## orthorhombic ordered W0.5Mo0.5S2 (No. 35), 2D sheet, 1L
PBEsol+DMFT results
largest persistent d-electron local moment in the paramagnet: 0.000 μB
maximum instantaneous local moment of a d shell: 1.720 μB